Simulation summary

ordered Hf0.5Ti2.5MoGa2 [C2/m]
functional: OFR2
density of states within about 0.4 eV of the Fermi level: 0.571 states/eV per atom

BaCa4Cd [P4/mmm], +3% biaxial strain in the (001) plane
functional: PET-OMAD-S (machine-learned potential)
volume: 39.2 Å³ per atom

CoRu5TaW [Immm]
functional: PBEsol
calculated band gap: 0.00 eV

ordered Cd0.2Zn0.8Se [R3m]
functional: PBEsol
volume: 23.4 Å³ per atom

N2NbV [Imm2], -1.2% uniaxial strain along [001]
functional: PBEsol
remark: doubtful
Drude plasma energy (mean over directions): 1.710 eV

VCo3S4 [P-43m]
functional: rSCAN
formation energy: -0.56 eV per atom

AlAu2Zn [P4/mmm]
functional: PET-OMat-S (machine-learned potential)
remark: doubtful: it relaxed to a cell whose proportions differ from the given one's by over 8%
formation energy: -0.27 eV per atom

ordered Sc0.25Ga0.5Al0.25N [P-4m2]
functional: r²SCAN
hole mass (harmonic mean over directions): 0.896 m_e

ErMnCo4 [F-43m]
functional: SevenNet-0 (machine-learned potential)
longitudinal speed of sound in a polycrystal: 4.099 km/s
transverse speed of sound in a polycrystal: 1.810 km/s
elastic Debye temperature: 255.3 K

Hf2Nb2Zn [I4/mmm]
functional: r2SCAN+SOC
volume: 18.7 Å³ per atom

GaHf2Pt2Sb [I-42d]
functional: PBEsol
remark: without LO-TO splitting
highest zone-center phonon frequency: 202 cm⁻¹

GePbSi6 [Amm2]
functional: r²SCAN
density: 4.143 g/cm³
mean distance to the nearest neighbour: 2.401 Å
lattice constant a: 3.975 Å
lattice constant b: 7.981 Å
lattice constant c: 11.33 Å
mean distance from the Pb site to its 4 nearest neighbours: 2.571 Å

Bi3Lu2Sc4Te3 [C2/m]
functional: HSE06
density of states within about 0.4 eV of the Fermi level: 0.435 states/eV per atom
energy of mixing from Sc2BiTe and Lu2BiTe in the R-3m structure: 3.439 meV/atom

Ta2WB6 [R-3m]
functional: HSE06
lowest optical phonon at the zone centre (negative if imaginary): 98.66 cm⁻¹

N [P63/mmc], +4.5% uniaxial strain along [11-20], other dimensions held
functional: rev-vdW-DF2
lowest optical phonon at the zone centre (negative if imaginary): -53.20 cm⁻¹

AsBiMg2Na2 [P4mm]
functional: PET-OMat-S (machine-learned potential)
lowest optical phonon at the zone centre (negative if imaginary): 62.74 cm⁻¹

Hf3Si2 [P4/mbm], +1% biaxial strain in the (001) plane, other dimensions held
functional: LDA
density of states within about 0.2 eV of the Fermi level: 0.743 states/eV per atom

N2SSbTi4 [P-6m2]
functional: BEEF-vdW
calculated band gap: 0.00 eV

Pd2NiSi6 [P-3m1]
functional: LDA
volume: 14.7 Å³ per atom

AgBa2Br6Na [R3], at 1 GPa
functional: PBEsol
remark: without LO-TO splitting
highest zone-center phonon frequency: 192 cm⁻¹

AsLi3SSe3 [Cm]
functional: PBEsol
remark: without LO-TO splitting
highest zone-center phonon frequency: 426 cm⁻¹

AgGaSc2 [P4/mmm]
functional: PET-OMAD-S (machine-learned potential)
elastic constant C44: 58.70 GPa
Poisson's ratio (Hill average): 0.320
longitudinal speed of sound in a polycrystal: 4.685 km/s
transverse speed of sound in a polycrystal: 2.410 km/s
elastic Debye temperature: 302.0 K

Pb3S4Sn [R-3m]
functional: BEEF-vdW
volume: 27.3 Å³ per atom

Br3Ca2F [Pn-3m]
functional: PBEsol
hole mass (harmonic mean over directions): 0.664 m_e
highest zone-centre vibration of the computed cell: 243.3 cm⁻¹